Calculated properties

Formula  Space group  Case  Method  Remark  Result
Hg₁₀GdLiSe₄S₈  Pc, #7  -  r2SCAN+rVV10  the magnetic order is undecided  net magnetic moment μ 0.3 μ_B/atom
Al₂MgSe₄  I4̄, #82  -  DFT-HSE06  -  computed bandgap 3.8 eV
NiP  P63/mmc  (11-22) surface, no spin  DFT-r2SCAN  -  surface energy 1.0 J/m^2
Na₂₃AgC₁₂N₂₄  Cm, #8  -  derived from HSE06, and from the study of self-trapping (r2SCAN, with the carrier's self-interaction removed)  -  computed bandgap minus the depth of the self-trapped hole (STH) level 2.04 eV